First-principles data

scandium sulfide Sc₅S₂ (C2/c, monoclinic), (001) facet, 15.5 Å film by HSE06 (remark: doubtful: it includes the strain energy of another functional's geometry) → surface energy 1.29 J/m^2
La₄Pt₃Ag intermetallic (Pmm2, orthorhombic), Pb_Ag, 1 in 4 by PBEsol → average DOS within approximately ±0.4 eV of the Fermi level 0.758 states/eV per atom
Y4Au3Zn (P4/mmm), (110) surface, 7.5 Å film by HSE06 (remark: doubtful) → average DOS within approximately ±0.2 eV of the Fermi level 0.676 states/eV per atom
Cd8SeTe7 (R3m), neutral Te vacancy (site 7 of 7), 48-atom cell by HSE06 → average outward movement of the atoms coordinating the defect site -0.393 Å, displacement d_max of the most displaced host atom 0.804 Å
Sc₂RuCo intermetallic (Fm3̄m, cubic), (110) facet, 4.4 Å film by PET-OMat-S (machine-learned potential) → surface energy 1.59 J/m^2
titanium palladium silicide TiPdSi (Pnma, orthorhombic), As_Si, 1 in 16 by r²SCAN → a-axis lattice constant 6.341 Å, b-axis lattice constant 3.773 Å, unit-cell edge length c 7.396 Å, average nearest-neighbor distance at the 9-coordinate dopant site 2.617 Å, relative change in mean atomic volume 0.346 %
wurtzite-derived Mg₂PN₃, Au_P, 25% Au by HSE06 → a-axis lattice constant 9.713 Å, b-axis lattice constant 5.727 Å, unit-cell edge length c 4.947 Å, average nearest-neighbor distance at the 4-coordinate dopant site 2.019 Å, relative change in mean atomic volume 7.164 %
neptunyl fluoride (R3̄m, rhombohedral) by rev-vdW-DF2 → a-axis lattice constant 4.189 Å, unit-cell edge length c 15.25 Å, mass density 6.600 g/cm³, mean nearest-neighbour (NN) spacing 2.034 Å, average interlayer spacing 5.084 Å [measured: a = 4.185, c = 15.79 Å, density = 6.4 g/cm³ (hexagonal)]
platinum diselenide (R3̄m, rhombohedral), two-dimensional (2D) nanosheet, 3 layers by rVV10 → cleavage energy 0.50 J/m^2
MgZr₆Bi₂ intermetallic (P6̄2m, hexagonal), (101̄0) facet, 6.7 Å film by r²SCAN → average DOS within approximately ±0.2 eV of the Fermi level 1.313 states/eV per atom
tin germanide Sn₅Ge₇ (P3, trigonal) by LDA → average DOS within approximately ±0.4 eV of the Fermi level 0.127 states/eV per atom
MgIr₄Zn₂Ga intermetallic (P4/mmm, tetragonal), Si_Ga, 1 in 4 by HSE06 (remark: doubtful: it includes the strain energy of another functional's geometry) → ΔE_sub -1.17 eV
Pd₂CuIn intermetallic (P3m1, trigonal), (112̄0) facet, 5.8 Å film by PBEsol → average DOS within approximately ±0.2 eV of the Fermi level 0.597 states/eV per atom
rubidium copper carbide RbCuC₂ (P4₂/mmc, tetragonal), V_C⁰, 32-atom cell by r²SCAN → average outward movement of the atoms coordinating the defect site -0.603 Å, displacement d_max of the most displaced host atom 0.603 Å
Al₃B₂P₅ (R3m, rhombohedral), V_B⁰ (site 2 of 2), 30-atom cell by r²SCAN → average outward movement of the atoms coordinating the defect site 0.168 Å, displacement d_max of the most displaced host atom 0.434 Å
Mn3P (Cmcm), (001) surface, 6.9 Å film by HSE06 (remark: not the ground state) → E_vac − EF 3.69 eV
Cu₃Al intermetallic (P3m1, trigonal) by rev-vdW-DF2 → average DOS within approximately ±0.2 eV of the Fermi level 0.315 states/eV per atom
rhombohedral BaTiO3 (R3m) by r²SCAN → calculated maximum gap around the Fermi energy 2.862 eV, calculated electronic gap between occupied and empty levels 2.862 eV [measured: BaTiO3 (tetragonal, P4mm): band gap = 3.2 eV]
Co₂Pd₅AuNi₆ intermetallic (C2, monoclinic) by PBEsol → average DOS within approximately ±0.4 eV of the Fermi level 1.290 states/eV per atom, spin polarization near EF -64.42 %, maximum site-projected spin moment 1.954 μB, formation energy referenced to the Imm2 phases of CoPd₃Ni₃ and CoAu₃Ni₃ -7.099 meV per atom
Ti₄Co intermetallic (I4/m, tetragonal), (100) facet, 7.0 Å film by BLYP → E_vac − EF 3.26 eV
ordered K₀.₄Li₀.₆Br (C2/m, monoclinic), Fᵢ⁰, 30-atom cell by PBEsol+D3(BJ) → total spin moment ms of the cell 1 μB, maximum site-projected spin moment 0.284 μB
TiTaRuAl₅ intermetallic (P4/mmm, tetragonal) by r²SCAN → average DOS within approximately ±0.4 eV of the Fermi level 0.602 states/eV per atom
lead cadmium sulfide PbCdS₂ (P1, triclinic), V_S⁰ (site 6 of 6), 24-atom cell by HSE06 → calculated maximum gap around the Fermi energy 1.319 eV, calculated electronic gap between occupied and empty levels 1.319 eV
Al₆P₃AsSb₂ (P3m1, trigonal), Hg_Al (site 4 of 6), 1 in 18 by TASK (remark: doubtful: the moment doesn't fit the electron count, so bands are partly filled on this k-mesh) → total spin moment ms of the cell 0.576 μB, maximum site-projected spin moment 0.071 μB
MgHf3ZrN5 (Cm) by r²SCAN → volume 11.4 Å^3/atom
Nb₁₀Mo intermetallic (C2/m, monoclinic) by MACE-MPA-0 (machine-learned potential) → volume 17.9 Å^3/atom
Cd₅SSeTe₃(112̄0) slab (R3m, rhombohedral), 4.4 Å film by HSE06 → calculated band gap Eg 2.80 eV
galena (PbS) (Fm-3m), Sb substituting for S, 6.25% Sb by rVV10 (remark: doubtful) → total spin moment ms of the cell 0.249 μB, maximum site-projected spin moment 0.082 μB
Ag₃Cu₇ intermetallic (P4mm, tetragonal) by r²SCAN → E_form 0.07 eV/atom
Pt₂NiCu₉ intermetallic (Cmmm, orthorhombic), Ni_Cu⁰ (site 2 of 4), 24-atom cell, from the pure elements by rMS-RPBEl (remark: doubtful: it includes the strain energy of another functional's geometry) → E_f 0.28 eV
yttrium nickel copper phosphide Y₂Ni₄CuP₃ (P4̄m2, tetragonal), V_P⁰ (4-fold site), 40-atom cell by HSE06 → average DOS within approximately ±0.4 eV of the Fermi level 0.369 states/eV per atom
ruthenium iridium silicide RuIr₃Si₂ (Pmc2₁, orthorhombic), Ni_Si (10-fold site), 6.25% Ni by PBEsol → average DOS within approximately ±0.4 eV of the Fermi level 0.590 states/eV per atom